Computed values

At the r2SCAN+rVV10 level, ZrBe13 (Fm-3c) shows a ΔEf of -0.21 eV per atom.